Calculated properties

double perovskite WMgSr₂O₆ [#87], point defect Nb_W, in the growth that favours it most | r2SCAN with HSE06 band edges | energy of formation for net charge 0 with the electron chemical potential at the VBM 1.19 eV | energy of formation for net charge -1 with the electron chemical potential at the VBM 2.22 eV
TiIn₂O₅ [#62], point defect Nb_Ti, in the growth that favours it most | r2SCAN with HSE06 band edges (remark: further charges may be stable) | energy of formation for net charge +1 with the electron chemical potential at the VBM -3.10 eV | energy of formation for net charge 0 with the electron chemical potential at the VBM 0.58 eV
Nb₁₃CuO₃₃ [#12], point defect V_O, site 4i at 0.2 0 0.53, in the growth that favours it most | r2SCAN with HSE06 band edges (remark: further charges may be stable; By its imaginary polar vibration the perfect crystal would distort at 0 K, and these numbers are for the undistorted form) | energy of formation for net charge +2 with the electron chemical potential at the VBM -0.96 eV | energy of formation for net charge +1 with the electron chemical potential at the VBM 1.01 eV
Bi₂Ba₄O [#107], point defect Te_Bi, site 2a at 0 0 0.53, in the growth that favours it most | r2SCAN+rVV10 with HSE06 band edges (remark: further charges may be stable) | energy of formation for net charge +1 with the electron chemical potential at the VBM -0.93 eV | energy of formation for net charge 0 with the electron chemical potential at the VBM 0.13 eV
alpha-Li₂O, point defect Cuᵢ, in the growth that favours it most | r2SCAN with HSE06 band edges (remark: further charges may be stable) | energy of formation for net charge +3 with the electron chemical potential at the VBM 0.13 eV | energy of formation for net charge +2 with the electron chemical potential at the VBM -0.27 eV | energy of formation for net charge +1 with the electron chemical potential at the VBM 0.91 eV
Zr₂Ba₃O₇ [#139], point defect Baᵢ, in the growth that favours it most | r2SCAN with HSE06 band edges (remark: further charges may be stable) | energy of formation for net charge +2 with the electron chemical potential at the VBM -4.04 eV
scheelite NbLuO₄, point defect Ti_Nb, in the growth that favours it most | r2SCAN with HSE06 band edges | energy of formation for net charge -1 with the electron chemical potential at the VBM 2.64 eV
TiHfBa₂O₆ [#99], point defect Hf_Ti, in the growth that favours it most | r2SCAN with HSE06 band edges | energy of formation for net charge 0 with the electron chemical potential at the VBM 0.23 eV